{"formula": "CdFeF6", "sg": "P-1", "xc": "r2SCAN+U", "density ρ [g/cm^3]": 4.36, "ΔE vs. competing phases [meV atom⁻¹]": 14}
{"formula": "TiV2GeB4", "sg": "P-6m2", "xc": "r2SCAN", "density ρ [g/cm^3]": 5.67, "atomisation energy per atom [eV/atom]": 6.12, "total DOS at the Fermi energy [per eV per atom]": 0.46}
{"formula": "orthorhombic Cu2Y", "sg": "Imma", "xc": "r2SCAN", "density ρ [g/cm^3]": 6.78, "ΔE vs. competing phases [meV atom⁻¹]": -27, "atomisation energy per atom [eV/atom]": 4.21, "total DOS at the Fermi energy [per eV per atom]": 0.61}
{"formula": "Rb2NaBiF6", "sg": "Fm-3m", "xc": "r2SCAN", "density ρ [g/cm^3]": 4.73, "ΔE vs. competing phases [meV atom⁻¹]": 16, "atomisation energy per atom [eV/atom]": 3.85}
{"formula": "high-pressure O3U", "experiment": "density 8.85 g/cm³ (η, X-ray)", "xc": "r2SCAN", "density ρ [g/cm^3]": 8.80, "ΔE vs. competing phases [meV atom⁻¹]": -69, "atomisation energy per atom [eV/atom]": 6.71}
{"formula": "SiAsH", "sg": "P213", "xc": "r2SCAN", "density ρ [g/cm^3]": 3.31, "ΔE vs. competing phases [meV atom⁻¹]": 60, "atomisation energy per atom [eV/atom]": 3.31}
{"formula": "Rb2Cu4TeS3", "sg": "P4/mmm", "xc": "r2SCAN", "density ρ [g/cm^3]": 4.96, "ΔE vs. competing phases [meV atom⁻¹]": 0, "atomisation energy per atom [eV/atom]": 3.47, "total DOS at the Fermi energy [per eV per atom]": 0.45}
{"formula": "CaLaFeO4", "sg": "P4/nmm", "xc": "r2SCAN+U", "density ρ [g/cm^3]": 5.41, "ΔE vs. competing phases [meV atom⁻¹]": 60}